DFT results

vdW-DF2 gives MeOH adsorbed on bare RuAl(110) (coverage 1.00 per nm², intact) a shortest bond from adsorbate O to surface Ru of 2.42 Å.
rev-vdW-DF2 predicts that cyclo-CH(O)CH$_2$CH$_2$CHCHCH adsorbed on Ru(10$\bar{1}$5) has a shortest bond from adsorbate O to surface Ru of 2.13 Å, a shortest bond from adsorbate C to surface Ru of 2.13 Å, a O-C bond length within the adsorbate of 1.47 Å and a longest C-C bond length within the adsorbate of 1.53 Å.
vdW-DF2 predicts that HCOOH on unpassivated RuO$_2$(110) (associative (non-dissociative) adsorption at 0.85 nm⁻²) (remark: at best metastable, as a reacted form is lower in r2SCAN+rVV10) has a shortest bond from adsorbate O to surface Ru of 2.20 Å.
rev-vdW-DF2 predicts that adsorbed H$_2$O on the Ru/Si-terminated (110) surface of CsCl-type RuSi has a shortest bond from adsorbate O to surface Ru of 2.35 Å and a O-H bond length within the adsorbate of 0.98 Å.